Simulation summary

MnPt (110) (P4/mmm)/YCuS2 (100) (Pnma) interface, fit 3 by r²SCAN+rVV10 with HSE06 band edges (remark: this method failed a lab check: a barrier's change between two metals on one substrate) -> electron barrier 0.981 eV, hole barrier 1.67 eV
PtGa2/InP (110) metal-semiconductor junction by r²SCAN with HSE06 band edges (remark: this method failed a lab check: a barrier's change between two contacts on one III–V crystal; this method failed a lab check: a barrier's change between two nitrides or other such compounds on Si or Ge) -> electron barrier 0.336 eV, hole barrier 1.00 eV
MoO2 (100) (P42/mnm)/SrO (100) (Fm-3m) interface by r²SCAN+rVV10 with HSE06 band edges (remark: this method failed a lab check: a barrier's change between two metals on one substrate) -> electron barrier 3.96 eV, hole barrier 0.819 eV
Rh(111) on La2SiO5(−101) (X1 oxyorthosilicate structure) by r²SCAN+rVV10 with HSE06 band edges -> electron barrier 3.21 eV
Ru (0001) bonded to ZnTiO3 (0001) (ilmenite type) by r²SCAN+rVV10 with HSE06 band edges -> electron barrier 1.52 eV
Ir on GaAs(001) by r²SCAN with HSE06 band edges (remark: this method failed a lab check: a barrier's change between two contacts on one III–V crystal; this method failed a lab check: a barrier's change between two nitrides or other such compounds on Si or Ge) -> electron barrier 0.742 eV, hole barrier 0.483 eV [measured: Ir on GaAs: Schottky barrier for electrons 0.91 eV (300 K, n-type, highest reported value)]
Co (0001) bonded to Li3PO4 (110) (lithiophosphate type) by r²SCAN+rVV10 with HSE06 band edges -> electron barrier 4.89 eV
CoSn (10-10) (P6/mmm)/GeAsSe (001) (Pnna) interface by r²SCAN+rVV10 with HSE06 band edges (remark: this method failed a lab check: a barrier's change between two metals on one substrate) -> electron barrier 0.714 eV, hole barrier 1.56 eV
RuO2 (110) (P42/mnm)/K2Se3 (110) (Cmc21) interface by r²SCAN+rVV10 with HSE06 band edges (remark: this method failed a lab check: a barrier's change between two metals on one substrate) -> electron barrier 0.758 eV, hole barrier 0.726 eV
Au (111) bonded to HfO2 (210) (polar orthorhombic hafnia structure) by r²SCAN+rVV10 with HSE06 band edges -> electron barrier 3.37 eV [measured: Au on HfO2: Schottky barrier for electrons 3.7 eV (ALD film on (100) Si, internal photoemission)]
PrCd (110) (Pm-3m)/KF (100) (Fm-3m) interface, fit 2 by r²SCAN+rVV10 with HSE06 band edges (remark: this method failed a lab check: a barrier's change between two metals on one substrate; 4f levels left out) -> electron barrier 0.981 eV, hole barrier 7.42 eV
1L α-In2Se3 (octahedral In down) in contact with Ir (111) by r²SCAN+rVV10 with HSE06 band edges (remark: the sheet didn't stay whole; this method failed a lab check: a barrier's change between two contacts, against spectra) -> electron barrier -0.279 eV, hole barrier 1.82 eV